DFT results

r²SCAN+rVV10 gives the reaction Si-C + CH3OH → Si-OCH3 + H-C of one molecule with one Si-C bond in hydrogenated amorphous silicon carbide (SiC:H) with 42% H (modelled as Si40C44H60) (at one 1.89 Å bond picked as typical, with the attacked Si bonded to 4 C, and the leaving C to 2 H and 2 Si at angles of 105°, 107° and 115° to the bond, with the molecule beside it, before it reacts) (remark: the glass is a bond-switching model) an interatomic distance from the attacked Si center to the leaving-group C of 1.88 Å, a d(Si–O) between the attacked atom and the O from the molecule of 4.95 Å, a distance of the transferred hydrogen atom from the molecule's oxygen atom of 0.97 Å and a distance between the leaving C and the transferred H of 2.66 Å.